{"formula": "BaCeAuTeSe₂", "sg": "#63", "xc": "r²SCAN+rVV10", "V_zz(Se) [×10²¹ V/m²]": 20.1, "selenium electric field gradient (EFG) asymmetry parameter": 0.08}